Computed values

SrZn5 (P6/mmm), neutral Sr vacancy, Sr-rich by r²SCAN → energy of formation with atoms fixed at their unrelaxed positions 2.86 eV
IrSr3Ba (P2_1, no. 4), (101)-oriented surface, Sr-terminated, with Sr and Ir beneath and, on the other side, Sr-terminated, with Sr beneath by r²SCAN+rVV10 → mean surface excess energy per unit area 0.48 J m-2, mean tensile surface stress τ (in-plane average) 0.1 N/m